Computed values

A Zn atom (bonded to 4 O at 1.96 to 2.26 Å) in InGaZnO₄ in a low-density amorphous state at 5.53 g/cm³ (pristine structure from quench run 4) was studied in LAK on r²SCAN geometries (remark: such values missed their lab check; a learned potential made the glass), where its zinc-67 quadrupolar coupling C_Q equals 30.9 MHz.